Calculated properties

Ba2PbHfO6 (space group P4/mmm) | SevenNet-0 (machine-learned potential) | modulus of rigidity (Hill average): 73.54 GPa | VRH-averaged elastic modulus E: 183.7 GPa
rhombohedral K$_2$FeSe$_2$O$_6$ (space group R$\bar{3}$m, No. 166) | PBE+U | net magnetic moment μ: 0.0 μB/atom
cubic Al$_4$As$_3$P (space group P$\bar{4}$3m, No. 215) | PBE | formation energy from the elements: -0.5 eV/atom
MoWO5 (space group I4mm), at 20 GPa | PBE | near-Fermi-level density of states (DOS, window half-width ≈ 0.2 eV): 0.469 states/eV per atom